First-principles data

Task: estimate the DFT (r2SCAN) result for Pt9Ho2Ge3 in C2/c.
Answer: nearest neighbours (Pt–Ge) 2.45 Å and nearest neighbours (Ho–Pt) 2.93 Å

Q: What does r2SCAN+rVV10 give for C22H24N2O8 in P-1?
A: The volume is 9 Å³/atom.

Q: What does DFT (r2SCAN) give for HgMgTh in P-62m?
A: The reflectance (450 nm) is 60 %, the reflectance (550 nm) is 65 %, the reflectance (633 nm) is 70 % and the reflectance (650 nm) is 70 %.

Q: What does DFT (r2SCAN) give for Mo5Nb in C2/m?
A: The interband ε2 (3 eV) is 22 and the interband ε2 (5 eV) is 20.

Task: estimate the DFT (r2SCAN) result for Rh2RuScB in P4/mmm.
Answer: absorption of a small sphere in water (400 to 700 nm) 8.0 μm²/μm³ and absorption of a small sphere in water (700 to 1350 nm) 5.6 μm²/μm³

Task: estimate the r2SCAN+rVV10 result for ZnSr2As2 in P-6m2.
Answer: electrons per atom (filled shells, Zn 3d) 10, band centre from the Fermi level (filled shells, Zn 3d) -8.42 eV, electrons per atom (filled shells, As 4s) 1.8, band centre from the Fermi level (filled shells, As 4s) -10.28 eV, electrons per atom (filled shells, As 4p) 4.8 and band centre from the Fermi level (filled shells, As 4p) -2.04 eV

Q: What does DFT (r2SCAN) give for InMg in Cm?
A: The electrons per atom (filled shells, In 5s) is 1.5, the band centre from the Fermi level (filled shells, In 5s) is -5.14 eV, the electrons per atom (filled shells, In 5p) is 2.6 and the band centre from the Fermi level (filled shells, In 5p) is -3.04 eV.

Q: What does DFT (r2SCAN) give for Zn10Ag2La in Fmmm?
A: The absorption of a small sphere in water (400 to 700 nm) is 14 μm²/μm³ and the absorption of a small sphere in water (700 to 1350 nm) is 3.4 μm²/μm³.